Compound & Case & Functional & Remark & Result \\
\hline
decomposition of surface-bound NH2NH to surface-bound NHNH and hydrogen adatom on Ru(0001) & - & r2SCAN+rVV10//rev-vdW-DF2 & not checked against measurements & reaction energy (each species adsorbed separately) -0.07 eV \\
reaction of adsorbed H2O with adsorbed O to form 2 adsorbed OH on the Co/Si-terminated (100) surface of CoSi & - & r2SCAN+rVV10//rev-vdW-DF2 & not checked against measurements; the energy of spin polarization is rev-vdW-DF2's; the slab's lower magnetic state isn't used & reaction energy (each species adsorbed separately) -0.67 eV \\
amorphous Al2O3 surface with an OH density of 7.2 nm⁻² & reaction Mo(CO)6 → Mo(CO)5* + CO at a full inhibitor layer of iodoethane (bound by EtI + H* → C2H5* + HI; 4.5 per nm²), less one molecule per cell,, 1.11 nm² cell & rev-vdW-DF2//r2SCAN+rVV10 & not checked against measurements; one patch of a glass that a learned potential made; the slab has a lower form & reaction energy (from the separated reactants to the adsorbed products) 0.69 eV \\
reaction AlH(acac)* → Al(acac)* + H* on Al-terminated θ-CuAl2(001) & acac: acetylacetonate & rev-vdW-DF2 & this method puts whole depositions too far uphill; the surface itself rearranges & reaction energy (each species adsorbed separately) 0.69 eV \\
elementary step CHC* → CH* + C* on Mo5Si3(110) with Si termination & - & optB88-vdW//rev-vdW-DF2 & not checked against measurements & reaction energy (each species adsorbed separately) 0.29 eV \\
C2H2_ad → 2 CH_ad on Ni(111) & - & RPBE//rev-vdW-DF2 & not checked against measurements & reaction energy (each species adsorbed separately) 0.31 eV \\
the reaction HF* → F* + H* on Si/Ti-terminated Ti5Si3(0001) & - & optB88-vdW//rev-vdW-DF2 & not checked against measurements; the program warned about an electronic state & reaction energy (each species adsorbed separately) -3.44 eV \\
amorphous SiO2 surface with an OH density of 4.1 nm⁻² & reaction O-H* + Hf(NMe2)4 → O-Hf(NMe2)3* + HNMe2 (Hf(NMe2)4 = tetrakis(dimethylamido)hafnium) at a full inhibitor layer of CF3COOH (bound by CF3COOH + OH* → C2O2F3* + H2O; 3.4 per nm²), less one molecule per cell,, 1.45 nm² cell & r2SCAN+rVV10 & not checked against measurements; one patch of a glass that a learned potential made; the slab has a lower form & reaction energy (from the separated reactants to the adsorbed products) -1.80 eV; reaction energy (from the separated reactants to the separated products) -1.29 eV \\
reaction Al(acac)(CH3)2* → Al(acac)(CH3)* + CH3* on Al/Sc-terminated Al3Sc(111) & acac: acetylacetonate & rev-vdW-DF2 & this method puts whole depositions too far uphill & reaction energy (each species adsorbed separately) -0.04 eV \\
SiH2F* → SiH2* + F* on the Si-terminated tetragonal MoSi2(112) surface & - & rev-vdW-DF2 & not checked against measurements & reaction energy (each species adsorbed separately) -0.45 eV \\
amorphous AlF3 & ligand transfer F* + Hhfac → hfac* + HF, which hands hfac to a top Al atom (originally bonded to 5 F), 1.39 nm² cell & r2SCAN+rVV10 & not checked against measurements; one site of one small amorphous model; the product has a lower form & reaction energy (from the separated reactants to the separated products) 0.33 eV; desorption energy of the gaseous product 0.52 eV \\
reaction NiCp(NO)* → Ni(Cp)* + NO* on Si-terminated NiSi2(111) & - & RPBE//rev-vdW-DF2 & this method puts whole depositions too far uphill; the surface itself rearranges & reaction energy (each species adsorbed separately) -0.32 eV \\
amorphous HfO2 surface with an OH density of 6.7 nm⁻² & reaction O-H* + Hf(MeCp)2Me(OMe) → O-Hf(MeCp)2Me* + MeOH (Hf(MeCp)2Me(OMe) = methoxo(methyl)bis(methylcyclopentadienyl)hafnium) at a full inhibitor layer of acetylacetone (enol) (bound by Hacac + OH* → C5H7O2* + H2O; 3.3 per nm²), 1.19 nm² cell & r2SCAN+rVV10 & not checked against measurements; a spectator ligand has slipped on or left its metal; a surface atom is drawn up, over an unknown barrier; one patch of a glass that a learned potential made & reaction energy (from the separated reactants to the adsorbed products) 1.95 eV; reaction energy (from the separated reactants to the separated products) 2.98 eV \\
reaction Ta((CH3)3CN)(NH2)* → Ta((CH3)3CNH)(NH)* on N-terminated ε-TaN(10-11) & - & RPBE//rev-vdW-DF2 & this method puts whole depositions too far uphill & reaction energy (each species adsorbed separately) 0.16 eV \\
organosilicate glass (SiCOH) with two methyl groups to three Si (modelled as Si27C18O45H54) & reaction Si-O + HF → Si-F + H-O of one molecule with one Si-O bond, at one 1.63 Å bond picked as typical, with the attacked Si bonded to 3 O and 1 C, and the leaving O to 2 Si at an angle of 148° to the bond & r2SCAN+rVV10 & this method missed its lab check on reaction energies; the glass is a bond-switching model & reaction energy (from the free gas and the empty glass, negative if favourable) -0.41 eV \\
Ir(111): SiHOC(CH3)(CHC(CH3)(O))* -> SiOC(CH3)(CHC(CH3)(O))* + H* & - & r2SCAN+rVV10//rev-vdW-DF2 & not checked against measurements & reaction energy (each species adsorbed separately) -0.08 eV \\
MoO2(NH2)(ad) → MoO(NH2)(ad) + O(ad) on β-Mo2N(001) (Mo/N-terminated) & - & RPBE//rev-vdW-DF2 & this method puts whole depositions too far uphill & reaction energy (each species adsorbed separately) 0.48 eV \\
the reaction chd* → cyclo[CH2CHCHCHCHCH]* + H* on Mo(110) & chd: 1,3-cyclohexadiene & optB88-vdW//rev-vdW-DF2 & not checked against measurements & reaction energy (each species adsorbed separately) -0.58 eV \\
otherwise H-terminated Si(001)-(2×1) with rebonded SB steps & reaction CH3* + H* → CH4(g) (recombinative desorption) at the two atoms of the upper terrace's last dimer (Si-CH3 and Ge-H), 4.73 nm² cell & r2SCAN+rVV10 & not checked against measurements & reaction energy (to the separated products) 1.56 eV; reaction energy (to the adsorbed products, before desorption) 1.40 eV; desorption energy of the gaseous product 0.16 eV \\
bare bixbyite In2O3(111) & ligand transfer O* + BF3 → O-BF2* + F*, which hands F to a top In atom (originally bonded to 5 O), 1.78 nm² cell & rev-vdW-DF2//r2SCAN+rVV10 & not checked against measurements; the ligand ends on another atom & reaction energy (from the separated reactants to the product) -1.39 eV \\
bare Cu(111) & reaction HfCp(NMe2)3 → Hf(C5H5)(NMe2)2* + NMe2* (HfCp(NMe2)3 = (cyclopentadienyl)tris(dimethylamido)hafnium) at a full inhibitor layer of ethanol (bound by EtOH → C2H5O* + ½ H2; 4.7 per nm²), less one molecule per cell,, 1.48 nm² cell & rev-vdW-DF2//r2SCAN+rVV10 & not checked against measurements; a product has no bond to the surface, and might desorb; includes a rearrangement of the surface; the inhibitors move aside, over an unknown barrier & reaction energy (from the separated reactants to the adsorbed products) -0.75 eV \\
SiHCl_ads → SiCl_ads + H_ads on silicon-terminated Mo3Si(110) & - & optB88-vdW//rev-vdW-DF2 & not checked against measurements & reaction energy (each species adsorbed separately) 0.26 eV \\
bond-breaking step that turns adsorbed CH3CH2CH2CH3 into adsorbed CH3CH2CH2CH2 plus hydrogen adatom on Al/Rh-terminated RhAl(110) & - & optB88-vdW//rev-vdW-DF2 & not checked against measurements & reaction energy (each species adsorbed separately) 0.38 eV \\
Al(111) with 0.9×10¹⁴ Cl/cm² on its terrace & etch step *AlCl2 + *Cl → AlCl3(g) (the Al is an adatom, and takes Cl from the terrace), 1.10 nm² cell & RPBE//r2SCAN+rVV10 & not checked against measurements & reaction energy (to the separated products) 0.17 eV; reaction energy (to the adsorbed products, before desorption) -0.25 eV; desorption energy of the gaseous product 0.42 eV \\